r2SCAN gives LiZn13 (Fm-3c) a bulk modulus K of 81 GPa.
r2SCAN gives Y2Pd3Ag2 (C2/m) a bare conduction-electron plasma energy E_p of 4.45 eV, a minimum principal-axis bare plasma energy ħω_p,min of 3.93 eV, a first (lowest) plasmon energy of 9.22 eV, a −Re(ε)/Im(ε) at a wavelength of 633 nm of 0.35, an α_s (opaque sample) of 40 % and a T_lum (film thickness 10 nm) of 36 %.
r2SCAN+rVV10 predicts that AgIn5Se4S4 (P-42m) has a volume per atom of 27 Å³/atom.
r2SCAN gives URhSn (P-62m) a U 6d partial density of states at the Fermi level per eV per U atom of 0.29, a U 5f partial density of states at the Fermi level per eV per U atom of 1.69, a Rh 4d partial density of states at the Fermi level per eV per Rh atom of 0.22, a Sn 5s partial density of states at the Fermi level per eV per Sn atom of 0.014 and a Sn 5p partial density of states at the Fermi level per eV per Sn atom of 0.20.
HSE06 predicts that CuAu2InTe4 (I-42m) has a calculated band gap of 0.0 eV.
r2SCAN gives Sc2PtGe (P2_1/m) a C44 of 74.6 GPa, a C55 of 47.7 GPa, a C66 of 82.0 GPa, a C15 of 21.8 GPa, a C25 of 1.9 GPa and a C35 of -1.9 GPa.
r2SCAN predicts that NaSr4Sb3O12 (P2_1/c) has a density-of-states mass of conduction electrons of 0.49 m_e, an effective density of states at the conduction band edge at 300 K of 8.7e+18 per cm³, an energy separation between the two lowest conduction bands of 1.57 eV, an effective hole mass of 3.3 m_e, a hole density-of-states effective mass of 3.5 m_e and an effective density of states for holes at T = 300 K of 1.7e+20 per cm³.
r2SCAN predicts that MgCr2Pd9 (P4/mmm) has a zz component of the Mg electric-field-gradient tensor in its principal axis system of 0.07 ×10²¹ V/m², a quadrupole asymmetry parameter for magnesium of 0.00, a Mg NQCC (absolute value) of 0.320 MHz, a maximum magnesium nuclear quadrupole resonance (NQR) frequency of 0.096 MHz, a zz component of the Cr electric-field-gradient tensor in its principal axis system of 0.21 ×10²¹ V/m² and a quadrupole asymmetry parameter for chromium of 0.00.
r2SCAN+rVV10 shifted to the HSE06 gap predicts that ordered ZnTe0.5Se0.5 (I-42d) has an ordinary-ray index of refraction at a wavelength of 589 nm of 2.84 and an index of refraction for c-polarized light (589 nm) of 2.86.
r2SCAN+rVV10 predicts that RaSrCl4 (P4/mmm) has a m_e* in the ab plane of 0.50 m_e and an electron m* (∥ c) of 0.47 m_e.
r2SCAN predicts that LaPtSiN (P4/nmm) has a modulus of rigidity (G) of 62.9 GPa, an E of 166 GPa, a Poisson ratio of 0.32, a density of 9.32 g cm⁻³, a hydrostatic bulk modulus of 150 GPa and a universal anisotropy index (5G_V/G_R + K_V/K_R − 6) of 0.53.
r2SCAN predicts that Ce4TiO4S4 (C2/m) has a N(E_F) of 0.63 per eV per atom.
r2SCAN predicts that TaNbMoCr (F-43m) has an ω_p of 6.12 eV, a root-mean-square Fermi velocity of 5.52 ×10⁵ m/s and a ρλ of 7.68 ×10⁻¹⁶ Ω m².
r2SCAN gives GdCo12B6 (R-3m) an electron occupation of the 2p subshell per boron atom of 2.7 and a B 2p-band center vs. E_F (occupied states) of -4.41 eV.
r2SCAN gives Y4Co3Ga16 (P4/mmm) a calculated band gap of 0.0 eV.
HSE06 gives K2NaNpSe4 (P2/m) a calculated direct band gap of 1.07 eV.